Calculated properties

CoNi in R-3m, (10-11) surface, 8.5 Å film / vdW-DF-C09 / net magnetic moment: 1.17 μB per atom
Fe4GaAl5 in P4/mmm, (110) surface, 4.1 Å film / HSE12 / net magnetic moment: 1.08 μB per atom
Mn2Pd6Ag in C2/m, (001) surface, 7.8 Å film / r²SCAN+rVV10 (remark: not the ground state) / net magnetic moment: 1.09 μB per atom
K2NaCrH6 in Fm-3m, (110) surface, 11.4 Å film / AM05 / net magnetic moment: 0.30 μB per atom
TiCrCl6, freestanding sheet / PBEsol+SOC / net magnetic moment: 0.50 μB per atom
RbMnVCl6 in P312 / r²SCAN / net magnetic moment: 0.78 μB per atom
Fe5Pd in P2/m / LDA / net magnetic moment: 2.22 μB per atom
VRu4Ge3 in I4/mmm, (100) surface, 4.2 Å film / PBEsol / net magnetic moment: 0.00 μB per atom
ZrMn3In6 in Pm / PBEsol / net magnetic moment: 0.98 μB per atom
gadolinium scandium oxide (GdScO3) in P21/m / r²SCAN / net magnetic moment: 1.40 μB per atom
FePd3Cu in Cmcm / WC / net magnetic moment: 0.80 μB per atom
Mn2Ga2Si in P-3m1, (10-10) surface, 10.4 Å film / r²SCAN+rVV10 / net magnetic moment: 1.07 μB per atom
HfFeRhAl in F-43m, (110) surface, 6.5 Å film / PBEsol / net magnetic moment: 0.23 μB per atom
TiAu2Cu in P4/mmm, (110) surface, 6.3 Å film / BEEF-vdW (remark: doubtful) / net magnetic moment: 0.24 μB per atom
Pt2NiAg in R-3m, (11-20) surface, 6.8 Å film / r²SCAN / net magnetic moment: 0.41 μB per atom
PtNi2Cu3 in Cm, (010) surface, 5.2 Å film / PBEsol / net magnetic moment: 0.19 μB per atom